Computed values

formula & symmetry & case & method & theoretical direct band gap [eV] \\
\hline
Cd2InTlF4Cl2 & I4mm & under 1 GPa & evGW0@PBEsol & 4.477 \\